First-principles data

compound	symmetry	method	result
KAlS2	I-42d	r²SCAN+rVV10	crystal density 2.21 g/cc; formation energy ΔE<sub>cp</sub> relative to the most competing phases 55 meV per atom; cohesive energy 4.18 eV/atom
K<sub>2</sub>NaNiF<sub>6</sub>	I4/mmm	r²SCAN+U	crystal density 3.35 g/cc; formation energy ΔE<sub>cp</sub> relative to the most competing phases -26 meV per atom
Ruddlesden-Popper Ba<sub>2</sub>ZrS<sub>4</sub>	-	r²SCAN+rVV10	crystal density 4.23 g/cc; cohesive energy 5.50 eV/atom
Ni3SiH	P4/mbm	DFT (r2SCAN)	crystal density 7.65 g/cc; formation energy ΔE<sub>cp</sub> relative to the most competing phases 40 meV per atom; cohesive energy 4.50 eV/atom; electronic density of states at the Fermi level N(E<sub>F</sub>) 0.50 per eV per atom
Ca7Ge	Fm-3m	DFT (r2SCAN)	crystal density 2.00 g/cc; formation energy ΔE<sub>cp</sub> relative to the most competing phases 280 meV per atom; cohesive energy 2.30 eV/atom; electronic density of states at the Fermi level N(E<sub>F</sub>) 1.10 per eV per atom
TlHfF5	Amm2	DFT (r2SCAN)	crystal density 7.48 g/cc; formation energy ΔE<sub>cp</sub> relative to the most competing phases 182 meV per atom; cohesive energy 5.17 eV/atom
CsMn<sub>2</sub>P<sub>2</sub>	I4/mmm	DFT (r2SCAN)	crystal density 4.14 g/cc; formation energy ΔE<sub>cp</sub> relative to the most competing phases -27 meV per atom; cohesive energy 3.46 eV/atom; electronic density of states at the Fermi level N(E<sub>F</sub>) 0.78 per eV per atom
Ba<sub>2</sub>CuTaO<sub>6</sub>	Fm-3m	DFT (r2SCAN)	crystal density 7.79 g/cc; formation energy ΔE<sub>cp</sub> relative to the most competing phases 36 meV per atom; cohesive energy 5.90 eV/atom